GeIn2Te4 (I-42m) by r2SCAN+rVV10 -> average Bader volume of In 24.9 Å³, average Bader volume of Ge 26.4 Å³, average Bader volume of Te 43.5 Å³
RhZn4Ga (C2/c) by r²SCAN -> average Bader volume of Rh 18.1 Å³, average Bader volume of Zn 13.4 Å³, average Bader volume of Ga 14.4 Å³
calcium copper phosphide Ca2CuP (Amm2) by r²SCAN -> average Bader volume of Ca 15.0 Å³, average Bader volume of Cu 27.7 Å³, average Bader volume of P 31.6 Å³
potassium sodium silver chloride KNa2AgCl4 (Cmcm) by r2SCAN+rVV10 -> average Bader volume of K 20.9 Å³, average Bader volume of Na 9.4 Å³, average Bader volume of Ag 21.5 Å³, average Bader volume of Cl 33.8 Å³